DFT results

Compound, Case, Functional, Remark, Reaction energy of the ligand's uptake [eV]
clean (-111)-oriented slab of monoclinic HfO2, "reaction Hf(CF3COO)3* + CF3COOH(g) → Hf(CF3COO)4* + H* (on O) at a top Hf atom (originally bonded to 6 O), 1.31 nm² cell", HSE06-D3(BJ)//r2SCAN+rVV10, not checked against measurements; a state may be metastable, -0.98
CdF2(111), "reaction Cd* + F* + Hhfac(g) → Cd(hfac)* + HF(g) at a top Cd atom (originally bonded to 7 F), 1.50 nm² cell", rev-vdW-DF2//r2SCAN+rVV10, not checked against measurements, 0.13
(100) surface of HfF4, "reaction Hf(C2H5)3* + F* + C2H6(g) → Hf(C2H5)4* + HF(g) at a top Hf atom (originally bonded to 6 F), 1.52 nm² cell", rev-vdW-DF2//r2SCAN+rVV10, not checked against measurements, 3.84
α-AlF3(01-12) with one extra AlF3 formula unit, "reaction Al(SCH3)* + F* + CH3SH(g) → Al(SCH3)2* + HF(g) at the added Al atom (originally bonded to 5 F), 1.92 nm² cell", RPBE//r2SCAN+rVV10, not checked against measurements, 0.77